DFT results

harmonic transition-state theory on r2SCAN+rVV10//rev-vdW-DF2 predicts that the reaction chd* → cyclo[CH2CHCHCHCHCH]* + H* on Rh(111) precovered with 2.5 Me-amd per nm² (1.57 nm² cell, Me-amd: N,N'-dimethylacetamidinate, chd: 1,3-cyclohexadiene) (remark: the same calculation in rev-vdW-DF2 missed its lab check on clean surfaces' barriers; any barrier to entering the layer is left out; the slab's lower magnetic state isn't used; may be too fast, as any rise to the separated fragments isn't counted) has a log10 of the unblocked reaction probability per gas-surface encounter at 300 °C (no blocking by the layer) of 0.0.